Computed values

When one Mo atom on a free-standing octahedral (1T) HfS$_{2}$ monolayer missing one S atom from its upper face (at the top of the penetration barrier) is calculated with r2SCAN+rVV10 (remark: the spin state depends on the k-mesh), the atomic moment of molybdenum by Hirshfeld analysis is 0.29 Bohr magnetons and the total spin magnetic moment is 2 Bohr magnetons.